Simulation summary

At the RS-DDH+SOC level, Au2AlGaS4 (space group I-4) shows a calculated electronic band gap of 1.3 eV.

At the HSE12s level, YAgS2 (space group P-421m) shows a volume of 22 A^3/atom.